DFT results

* TaZn2N3 (Cmc21): r²SCAN+rVV10 shear modulus of elasticity 59 GPa, Young's modulus E 159 GPa
* Fe6TaHf5 (Cmmm): r2SCAN bulk modulus 167 GPa
* Cu5O2(AsO4)2 (P-1), temperature: 300: Boltzmann equation in r²SCAN+U mean relative phonon linewidth at 300 K (r2SCAN+U) 4.0 %, wave-like tunneling fraction of the lattice thermal conductivity at 300 K from the Boltzmann transport equation with r2SCAN+U 18.06 %
* In5Ir2Sc4 (Pbam): r2SCAN net spin moment 0.0 μB per atom
* Al3BN4 (Pmn21): r²SCAN, of the electrons alone, at long wavelengths birefringence Δn 0.033, real part of the refractive index 2.097
* β-LaSc3(BO3)4 (R32): Boltzmann equation in r²SCAN fractional contribution of intermode tunnelling to κ_ph at T = 300 K from the phonon Boltzmann equation in r2SCAN 21.55 %, κ_L,max/κ_L,min at 300 K (r2SCAN, BTE) 1.00, lowest directional κ_L at 300 K (r2SCAN) 2.88 W/m-K, r2SCAN BTE mode-averaged phonon linewidth normalized by frequency at 300 K 2.80 %, average κ_L at 300 K (BTE, r2SCAN) 2.88 W/m-K [measured: LaSc3(BO3)4 (monoclinic, C2/c): thermal conductivity 3.2 W/(m K) (single crystal, 300 K, undoped)]
* Al4Ta11 (P2/m): r2SCAN density 13.42 g/cc, energy relative to competing phases 26 meV per atom, cohesive energy of the solid 7.01 eV atom⁻¹, density of states at the Fermi level 0.64 per eV per atom
* VFe3Si2 (C2/m), no spin: r2SCAN calculated electronic band gap 0.0 eV
* pyroxene ZnCaGe2O6: HSE06 calculated electronic band gap 4.5 eV
* BeHg3Se4 (I-42m): r²SCAN+rVV10 calculated electronic band gap 0.3 eV
* Nb3Ge2 (P4/mbm): r2SCAN density 8.42 g/cc, energy relative to competing phases 42 meV per atom, cohesive energy of the solid 5.90 eV atom⁻¹, density of states at the Fermi level 0.61 per eV per atom
* tetragonal WMgSr2O6: r2SCAN electronic part of the relative permittivity (ε_el) 4.05, lowest optical phonon frequency at Γ 26 cm-1, frequency of the highest optical mode at the Γ point (LO–TO splitting included) 853 cm-1
* olivine Fe2SiS4: HSE06 calculated smallest direct gap 2.26 eV [measured: band gap 1.54 eV (direct)]
* PbHg5 (Pmmn): PBEsol average volume per atom 24 A^3/atom
* clinopyroxene MgGeO3 (C2/c): perturbation theory (r²SCAN) electronic dielectric constant supplied to AMSET 3.2
* YLi5S4 (Immm): r2SCAN shear modulus of elasticity 27 GPa, Young's modulus E 68 GPa
* ScAgO2 (P63/mmc): r2SCAN shear modulus of elasticity 40 GPa, Young's modulus E 108 GPa
* InMg2SbO6 (R3): HSE06 calculated smallest direct gap 4.27 eV, density 5.67 g/cc, energy relative to competing phases -3 meV per atom [measured: InMg2SbO6 (rhombohedral Mg3TeO6 type, R-3): density 5.43 g/cm³ (X-ray density)]
* In2Mg2Te5 (C2): r²SCAN+rVV10 net spin moment 0.0 μB per atom
* beta-TeO3 (11-20) surface: r²SCAN+rVV10 surface energy per unit area 1.6 J/m2
* FeIrO4 (I41md): r²SCAN+U E_form -1.2 eV atom⁻¹
* Zn2PrGe2 (I4/mmm): Meep, on r²SCAN WGP extinction ratio at 193 nm 12.2 dB, pass-axis transmittance of the wire grid at 193 nm 30 %
* Ni2Fe3 (P4/mmm): r²SCAN+rVV10 density 8.45 g/cc, energy relative to competing phases 19 meV per atom, cohesive energy of the solid 4.99 eV atom⁻¹, density of states at the Fermi level 0.65 per eV per atom
* GaSrSbO5 (C2/c): HSE06 highest principal lattice thermal conductivity at 300 K from the Peierls–Boltzmann equation with the HSE06 hybrid functional 8.02 W/m-K